Task: estimate the r2SCAN+SOC result for rhombohedral Sc3Rh4Ga (space group R-3m) (remark: doubtful: the average over energy may be far from the value at the Fermi level itself, and can even change the other way).
Answer: mean density of states in a window of roughly ±0.4 eV centred on EF 0.302 states/eV per atom

Task: estimate the LDA result for the neutral C_Si defect (site 2 of 2) in tetragonal MoSi7C8 (space group I-4m2) (32-atom host supercell).
Answer: mean density of states in a window of roughly ±0.4 eV centred on EF 0.269 states/eV per atom, net μ_spin per cell 0.001 μB and maximum local spin moment 0.006 μB

Task: estimate the LDA result for Pt3TeS3Se2 (space group P3m1).
Answer: mean density of states in a window of roughly ±0.4 eV centred on EF 0.246 states/eV per atom

Task: estimate the PBEsol result for the O_N defect in orthorhombic MgZr3N (space group Pmmm) (1/6 substitution).
Answer: mean density of states in a window of roughly ±0.4 eV centred on EF 0.631 states/eV per atom

Task: estimate the HSE06 result for triclinic Ti8C3N5 (space group P-1).
Answer: mean density of states in a window of roughly ±0.4 eV centred on EF 0.277 states/eV per atom

Q: What does HSE06 give for Hf5TaC6 (space group C2/m)?
A: The mean density of states in a window of roughly ±0.4 eV centred on EF is 0.127 states/eV per atom.

Q: What does HISS give for hexagonal La2PtPdP2 (space group P-6m2)?
A: The mean density of states in a window of roughly ±0.4 eV centred on EF is 0.224 states/eV per atom.

Q: What does r²SCAN give for the Ni_Au defect (14-fold site) in tetragonal CaY2Au3 (space group P4/mmm) (1/12 substitution)?
A: The mean density of states in a window of roughly ±0.4 eV centred on EF is 0.571 states/eV per atom.

Q: What does r²SCAN give for the Sr_Ba defect (18-fold site) in hexagonal Ba3Ga5 (space group P63/mmc) (1/12 substitution)?
A: The mean density of states in a window of roughly ±0.4 eV centred on EF is 0.394 states/eV per atom.

Q: What does r²SCAN give for the Cr_Ti defect in L12 TiPt3 (space group Pm-3m) (1/8 substitution) (remark: doubtful)?
A: The mean density of states in a window of roughly ±0.4 eV centred on EF is 0.502 states/eV per atom.

Q: What does HSE06 give for RuRh2 (space group P-3m1)?
A: The mean density of states in a window of roughly ±0.4 eV centred on EF is 0.849 states/eV per atom.

Task: estimate the HSE06+D3(BJ) result for the P_S defect in 2H-NbS2 (space group P63/mmc) (P doping level: 25%).
Answer: mean density of states in a window of roughly ±0.4 eV centred on EF 0.367 states/eV per atom